compound; space group; system; theory; result
La2Pd2Cd(101) surface; No. 127; 7.0 Å thin film; GGA-PBEsol; "mean distance to the nearest neighbour 2.822 Å; distance between the film's outermost nuclei 6.074 Å; shortest distance between two atoms 2.668 Å"
AgInTe2; I-42d; (110) surface, 4.5 Å film; r²SCAN; "mean distance to the nearest neighbour 2.722 Å; distance between the film's outermost nuclei 3.301 Å; shortest distance between two atoms 2.705 Å"
NbWSi4; -; film, in (010) orientation,, approximately 12 Å in thickness, {001}-oriented in the parent tetragonal frame, germanium in place of the outermost silicon; GGA-PBE; "mean distance to the nearest neighbour 2.623 Å; height between the outermost atoms 11.08 Å; distance from a replaced site to the nearest atom of the rest of the film 2.619 Å"
Hf2Ti7(010) surface; No. 38; 6.8 Å thin film; DFT-LDA; "mean distance to the nearest neighbour 2.673 Å; distance between the film's outermost nuclei 4.525 Å; shortest distance between two atoms 2.551 Å"